First-principles data

According to r²SCAN, BaCd2Ge2 (space group I4/mmm) has an intrinsic resistivity at 300 K of 52.6 uOhm cm.
At the r²SCAN level, K2LiBF6 (space group Fm-3m) shows a heat of formation of -2.85 eV atom⁻¹.
At the r²SCAN level, ThWB2 (space group Pnma) shows a magnetization M of 0.00 Bohr magnetons per atom.
According to r²SCAN+rVV10, PbSn2Cl6 (space group Pnma) has an average volume per atom of 25.9 Å3/atom.
At the a calculation of effective masses (r²SCAN on HSE06's structure, without spin-orbit coupling) level, Tl2TeO3 (space group P63) shows a minimum eigenvalue of the hole effective-mass tensor of 0.69 m_0, a maximum eigenvalue of the hole effective-mass tensor of 1.39 m_0, a separation ΔE between the top valence band and the next lower band at the hole band edge of 0.43 eV, a minimum energy separation to the next conduction band for states near the CBM of 0.30 eV and a smallest energy separation to the next band among states near the valence band maximum of 0.26 eV.
According to HSE, cubic perovskite RbMgF3 (space group Pm-3m) has a heat of formation of -3.37 eV atom⁻¹.
According to r²SCAN, ZnAl2SnAs4 (space group I-4) has an average volume per atom of 24.0 Å3/atom.
According to GGA-PBEsol, TaPt2 (space group Cmcm) has a lowest principal resistivity ρ_min at 300 K (phonon scattering only) of 19.04 uOhm cm, a resistivity anisotropy ρ_max/ρ_min of 1.61 and an electrical resistivity of a square nanowire 8 nm wide at 300 K of 36.6 uOhm cm.